Compound  Space group  System  Functional  Remark  Result
tetragonal Zn4BeS5  No. 119  aluminum on the beryllium site  DFT-HSE06  -  transition level ε(−/+) measured from the VBM 3.55 eV; transition level ε(−/+) measured down from the CBM 0.20 eV
hexagonal SrAl2O4  No. 173  fluorine on the oxygen site, 6c site (0.09, 0.37, 0.51), most favorable growth conditions for this defect  r2SCAN with HSE06 band edges  -  energy of defect formation with the Fermi level at the gap centre -0.04 eV
orthorhombic-I ZrO2  No. 61  fluorine on the oxygen site, 8c site (0.13, 0.71, 0.37), most favorable growth conditions for this defect  r2SCAN with HSE06 band edges  further charges may be stable  formation energy at the VBM for charge state +1 -4.41 eV
orthorhombic Mg2CdS3  No. 43  indium on the cadmium site, growth conditions giving the lowest defect formation energy  r2SCAN with HSE06 band edges  further charges may be stable  formation energy at the VBM for charge state +1 -2.14 eV; formation energy at the VBM for charge state -1 4.50 eV
orthorhombic BaNb2O6(010) surface  No. 51  outermost layer a half-occupied layer of BaO2, subsurface Nb2O4, from the bulk band edges  DFT-HSE06  -  ionization potential (IP) 6.39 eV
Cs3Al2Sb3  P21/m  Al on Sb's site, site 2e at 0.32 0.25 0.46  DFT-HSE06  -  transition level ε(+/2+) measured from the VBM 0.33 eV; transition level ε(+/2+) measured down from the CBM 0.93 eV; transition level ε(0/+) measured from the VBM 0.44 eV; transition level ε(0/+) measured down from the CBM 0.81 eV; transition level ε(−/0) measured from the VBM 1.09 eV; transition level ε(−/0) measured down from the CBM 0.17 eV
ZnInAlO4  Cmcm  neutral In vacancy, In-rich  DFT-r2SCAN  -  defect formation energy without geometry optimisation 10.48 eV
hexagonal LiMg4Ru2H13(10-11) surface  No. 194  outermost layer MgH, subsurface MgH3, from the bulk band edges  DFT-r2SCAN  -  conduction band minimum below the vacuum level 2.20 eV